First-principles data

- orthorhombic ScPt2Si [Cmcm]: DFT (r2SCAN) density of states at the Fermi level 0.25 per eV per atom
- tetragonal PrRh2B2C [I4/mmm]: DFT (r2SCAN) density of states at the Fermi level 0.31 per eV per atom
- orthorhombic CaAg2TeS4 [Imma]: DFT (r2SCAN) density of states at the Fermi level 0.052 per eV per atom
- monoclinic Nb2Se3 [C2/m]: r2SCAN+rVV10 density of states at the Fermi level 0.16 per eV per atom